Q: What does r²SCAN give for Sc2Pd4Sn3 (space group P-3m1)?
A: The Re εr at 633 nm wavelength is -2.6 and the imaginary part of the dielectric function at 633 nm is 14.

Task: estimate the r²SCAN result for half-Heusler TiPtSn (space group F-43m).
Answer: K/G 2.40, longitudinal speed of sound 4.82 km s⁻¹, sound velocity vT (shear mode) 2.50 km s⁻¹, average elastic wave velocity vm 2.79 km s⁻¹, Debye temperature θD 308 K and minimum phonon thermal conductivity 0.75 W/m-K

Q: What does r²SCAN give for CsZnAlF6 (space group Imma)?
A: The energy offset between the first and second valence bands is 0.58 eV.

Task: estimate the r²SCAN result for TiNbMoZn (space group P4mm).
Answer: position of the reflectivity dip 530 nm and dip reflectivity R_dip 53 %

Task: estimate the r²SCAN result for SrCa8Ag6 (space group R-3).
Answer: plasma energy 3.10 eV, square root of the mean-square Fermi velocity 3.54 ×10⁵ m/s, ρ·λ 20.1 ×10⁻¹⁶ Ω m², lowest Drude plasma frequency 2.99 eV, maximum plasma energy ħω_p 3.31 eV and product of resistivity and electron mean free path along the most favourable axis 17.6 ×10⁻¹⁶ Ω m²

Q: What does r2SCAN+rVV10 give for LiTl2SnI5 (space group Cmc21)?
A: The formation energy relative to the convex hull is 2 meV per atom, the cohesive energy Ec is 2.70 eV atom⁻¹, the ρ_calc is 5.82 g/cm3 and the formation energy per atom including spin-orbit coupling is -0.755 eV atom⁻¹.

Q: What does r²SCAN give for Sr2Ni2AsP (space group P-6m2)?
A: The elastic tensor component C11 is 155 GPa, the elastic tensor component C12 is 70.0 GPa, the elastic tensor component C13 is 40.4 GPa, the elastic tensor component C33 is 118 GPa and the elastic tensor component C44 is 37.8 GPa.

Task: estimate the r2SCAN+rVV10 result for CsCd2ScBr8 (space group C2/m).
Answer: mean Bader charge on cesium atoms 0.87 e, mean Bader charge on cadmium atoms 1.04 e, mean Bader charge on scandium atoms 1.93 e and mean Bader charge on bromine atoms -0.61 e

Task: estimate the r2SCAN+rVV10 shifted to the HSE06 gap result for Na2OsBr6 (space group P21/c).
Answer: n(589 nm) at 10° from the a axis 1.95, nb(589 nm) 2.32 and refractive index at 589 nm at 22° to the c axis 2.35

Q: What does r2SCAN+U give for Bi2FeSbO8 (space group Cmmm)?
A: The number of electrons in occupied 6s states per Bi atom is 1.4, the EF-referenced center of mass of the occupied Bi 6s partial DOS is -9.14 eV, the number of electrons in occupied 6p states per Bi atom is 1.1, the EF-referenced center of mass of the occupied Bi 6p partial DOS is -5.37 eV, the number of electrons in occupied 3d states per Fe atom is 5.6 and the EF-referenced center of mass of the occupied Fe 3d partial DOS is -6.98 eV.

Q: What does r²SCAN give for Co4Zn3 (space group I4/mmm)?
A: The Re εr at 633 nm wavelength is -12 and the imaginary part of the dielectric function at 633 nm is 24.

Q: What does r2SCAN+rVV10 give for Sr2ScAlSe5 (space group Cmc21)?
A: The number of electrons in occupied 3d states per Sc atom is 1.6, the number of electrons in occupied 3p states per Al atom is 1.7, the number of electrons in occupied 4p states per Se atom is 5.0 and the mean energy of the filled selenium 4p states measured from the valence band edge is -1.89 eV.